Computed values

We ran rev-vdW-DF2//r²SCAN+rVV10 on the reaction [C4H9S]* + ZnEt2 → Et* + [C4H9S]ZnEt (ZnEt2 = diethylzinc) at a full inhibitor layer of butanethiol (bound by BuSH + OH* → C4H9S* + H2O; 3.3 per nm²) on a-HfO2 (6.7 OH/nm²) (lateral cell area: 1.19 nm²) (remark: not checked against measurements; in the adsorbed product the ligand only bridges to the surface; one patch of a glass that a learned potential made) and found that its reaction energy before product desorption, relative to the separated reactants is 0.14 eV.
When the reaction RuO4 → RuO3* + O* at a full inhibitor layer of 2,2,6,6-tetramethyl-3,5-heptanedione (enol) (bound by Hthd → C11H19O2* + ½ H2; 1.7 per nm²), less one molecule per cell, on bare TiN(100) (1.78 nm² cell) is calculated with r²SCAN+rVV10 (remark: not checked against measurements; its electronic state is in doubt; other bonds change too), the reaction energy before product desorption, relative to the separated reactants is -9.04 eV.
We ran r²SCAN+rVV10 on the reaction Si(NCO)4 → Si(NCO)3* + NCO* at a full inhibitor layer of butanethiol (bound by BuSH → C4H9S* + ½ H2; 5.9 per nm²) on clean Mo(110) surface (lateral cell area: 1.54 nm²) (remark: not checked against measurements; the inhibitors move aside, over an unknown barrier) and found that its reaction energy before product desorption, relative to the separated reactants is -0.12 eV.
When the reaction MoCl5 → MoCl4* + Cl* at a full inhibitor layer of (dimethylamino)trimethylsilane (bound by SiMe3(NMe2) → SiC5H14N* + ½ H2; 1.9 per nm²) on clean Ir(111) surface (lateral cell area: 1.59 nm²) is calculated with r²SCAN+rVV10 (remark: not checked against measurements; the inhibitors move aside, over an unknown barrier), the reaction energy before product desorption, relative to the separated reactants is -2.74 eV.
When the reaction [C4H3S]* + Ru(tmm)(CO)3 → [C4H3S]Ru(tmm)(CO)2* + CO (Ru(tmm)(CO)3 = tricarbonyl(trimethylenemethane)ruthenium) at a full inhibitor layer of thiophene (bound by thiophene → C4H3S* + ½ H2; 4.7 per nm²) on clean Cu(111) surface (lateral cell area: 1.48 nm²) is calculated with r²SCAN+rVV10 (remark: not checked against measurements; other bonds change too), the ΔE_rxn (separated reactants → separated products) is 1.54 eV.
We ran HSE06-D3(BJ)//r²SCAN+rVV10 on the reaction C5H7O2* + H2O → Hacac + OH* at a full inhibitor layer of acetylacetone (enol) (bound by Hacac + OH* → C5H7O2* + H2O; 3.6 per nm²) on a-Al2O3 (7.2 OH/nm²) (lateral cell area: 1.11 nm²) (remark: r2SCAN+rVV10 missed its lab check on layers' densities and losses; one patch of a glass that a learned potential made; the slab has a lower form) and found that its ΔE_rxn (separated reactants → separated products) is 0.15 eV.
We ran HSE06-D3(BJ)//r²SCAN+rVV10 on the reaction N-H* + Ru(tmm)(CO)3 → N-Ru(CO)3(tmm·H)* (Ru(tmm)(CO)3 = tricarbonyl(trimethylenemethane)ruthenium) on β-Si3N4(0001) with 6.0 Si-H and 6.0 NH per nm² (1.50 nm² cell) (remark: not checked against measurements) and found that its energy of the adsorbed products relative to the separated reactants, with surface annealing is 0.08 eV.
When the reaction O-H* + RuO4 → O-RuO3(OH)* at a full inhibitor layer of (dimethylamino)dimethyl(octyl)silane (bound by SiMe2(nOct)(NMe2) + H* → SiC10H23* + C2H7N; 2.8 per nm²), less one molecule per cell, on a-SiO2 (4.1 OH/nm²) (lateral cell area: 1.45 nm²) is calculated with optB88-vdW//r²SCAN+rVV10 (remark: not checked against measurements; one patch of a glass that a learned potential made; the reference layer relaxed to a lower form; the slab has a lower form), the reaction energy before product desorption, relative to the separated reactants is 0.73 eV.
We ran rev-vdW-DF2//r²SCAN+rVV10 on the reaction Ru(EtCp)* + H2 → RuH* + EtCpH on Cu2O(100) with 5.6 bridging OH per nm² (a model of copper's native oxide), carrying the product of O-H* + Ru(EtCp)(NC4H4) → O-Ru(EtCp)* + pyrrole (lateral cell area: 1.43 nm²) (remark: not checked against measurements; the precursor's own reaction is doubtful) and found that its reaction energy before product desorption, relative to the separated reactants is 0.27 eV, its ΔE_rxn (separated reactants → separated products) is 2.81 eV and its energy of desorption of the volatile product is 2.54 eV.
When the reaction [C5H8N]* + Hf(NMe2)4 → NMe2* + [C5H8N]Hf(NMe2)3* (Hf(NMe2)4 = tetrakis(dimethylamido)hafnium) at a full inhibitor layer of pentanenitrile (bound by BuCN → C5H8N* + ½ H2; 2.7 per nm²) on clean W(110) surface (lateral cell area: 1.48 nm²) is calculated with optB88-vdW//r²SCAN+rVV10 (remark: not checked against measurements), the reaction energy before product desorption, relative to the separated reactants is 0.29 eV.
We ran r²SCAN+rVV10 on the reaction Si(NCO)4 → Si(NCO)3* + NCO* at a full inhibitor layer of (dimethylamino)trimethylsilane (bound by SiMe3(NMe2) → SiC5H14N* + ½ H2; 1.9 per nm²), less one molecule per cell, on bare Ru(0001) (1.57 nm² cell) (remark: not checked against measurements) and found that its reaction energy before product desorption, relative to the separated reactants is -2.59 eV.
We ran r²SCAN+rVV10 on the reaction Mo(MeCp)(CO)2(NO) → Mo(MeCp)(CO)(NO)* + CO (Mo(MeCp)(CO)2(NO) = dicarbonyl(methylcyclopentadienyl)(nitrosyl)molybdenum) on amorphous MoO3 with 4.1 OH/nm² (model of the native oxide on Mo) (lateral cell area: 1.46 nm²) (remark: not checked against measurements; one patch of a glass that a learned potential made; other bonds change too) and found that its ΔE_rxn (separated reactants → separated products) is -0.07 eV.
When the reaction Ru(tmm)(CO)3 → C7H5O3Ru* + H* (by C-H scission, and then H2O leaves to the gas; Ru(tmm)(CO)3 = tricarbonyl(trimethylenemethane)ruthenium) at a full inhibitor layer of butanethiol (bound by BuSH + OH* → C4H9S* + H2O; 5.7 per nm²), less one molecule per cell, on wz-CoO(0001) with 5.7 bridging OH nm⁻², as a model of the native oxide on cobalt (lateral cell area: 1.40 nm²) is calculated with HSE06-D3(BJ)//r²SCAN+rVV10 (remark: not checked against measurements), the reaction energy before product desorption, relative to the separated reactants is 2.05 eV and the ΔE_rxn (separated reactants → separated products) is 2.32 eV.
When the reaction Zr(NMe2)4 → C8H23N4Zr* + H* (by C-H scission; Zr(NMe2)4 = tetrakis(dimethylamido)zirconium) on disordered RuO2 on Ru(0001) with an OH density of 3.8 nm⁻² (ruthenium native-oxide model) (lateral cell area: 1.57 nm²) is calculated with RPBE//r²SCAN+rVV10 (remark: not checked against measurements; its electronic state is in doubt; one patch of a glass that a learned potential made), the reaction energy before product desorption, relative to the separated reactants is -0.22 eV.
When the reaction Ru(EtCp)* + H2 → RuH* + EtCpH on amorphous Ta2O5 with 4.7 OH per nm², carrying the product of O-H* + Ru(EtCp)(NC4H4) → O-Ru(EtCp)* + pyrrole (1.27 nm² cell) is calculated with r²SCAN+rVV10 (remark: not checked against measurements; one patch of a glass that a learned potential made; the slab has a lower form), the reaction energy before product desorption, relative to the separated reactants is -0.03 eV, the ΔE_rxn (separated reactants → separated products) is 2.08 eV and the energy of desorption of the volatile product is 2.12 eV.
We ran r²SCAN+rVV10 on the reaction Si-H* + NiCp2 → Si-Ni(C5H5)* + CpH (NiCp2 = bis(cyclopentadienyl)nickel) on silicon (100) surface, 2×1 dimer reconstruction, with one hydrogen atom on each dimer atom (lateral cell area: 1.18 nm²) (remark: not checked against measurements) and found that its reaction energy before product desorption, relative to the separated reactants is 0.01 eV and its ΔE_rxn (separated reactants → separated products) is -0.03 eV.